Simulation summary

formula; system; functional; remark; result
reaction Me-amd* → CH3NC(CH3)NCH2* + H* on Ru(10-15) precovered with 17.7 Si per nm²; 1.35 nm² cell, Me-amd: N,N'-dimethylacetamidinate; r2SCAN+rVV10//rev-vdW-DF2; "the same calculation in rev-vdW-DF2 missed its lab check on clean surfaces' barriers; the surface itself rearranges; the layer rearranges into a lower form than its reference; the layer is metastable; a lower path, on which other bonds change too, may exist"; ETS − EIS, with the adsorbed reactant as initial state 1.70 eV
surface reaction CH3CH2I_ads → CH3CHI_ads + H_ads on Rh(111) with 6.0 × 10¹⁴ cm⁻² of preadsorbed Cl; A = 1.01 nm²; optB88-vdW//rev-vdW-DF2; the same calculation in rev-vdW-DF2 missed its lab check on clean surfaces' barriers; "ETS − EIS, with the adsorbed reactant as initial state 1.08 eV; reverse activation energy relative to the separately adsorbed products 0.69 eV"
the reaction H2* → 2 H* on Ir(111) precovered with 2.9 PF3 per nm²; 1.03 nm² cell; r2SCAN+rVV10//rev-vdW-DF2; "the same calculation in rev-vdW-DF2 missed its lab check on clean surfaces' barriers; a stray imaginary mode, so a lower structure may lie near; the saddle is mainly another motion than the bond's breaking"; "ETS − EIS, with the adsorbed reactant as initial state 0.05 eV; reverse activation energy relative to the separately adsorbed products 1.11 eV; transition-state energy relative to the gas-phase reactant -0.05 eV"
reaction N2H4* → 2 NH2* on Mo(110) precovered with 1.1 PhMe per nm²; A = 1.75 nm²; RPBE//rev-vdW-DF2; -; "ETS − EIS, with the adsorbed reactant as initial state 0.31 eV; reverse activation energy relative to the separately adsorbed products 2.93 eV"